First-principles data

Compound, Symmetry, Case, Method, Lower vibrational energy ħω of C perpendicular to the migration path (host atoms fixed) [meV], Upper local-mode energy ħω_⊥ of carbon transverse to the path (frozen host) [meV]
trigonal Ta2N, "P-31m, #162", "interstitial carbon diffusion, at rest C takes a site of N and pushes that atom out, at the highest saddle for diffusion within the (001) plane, C next to 4 Ta", r²SCAN, 48, 124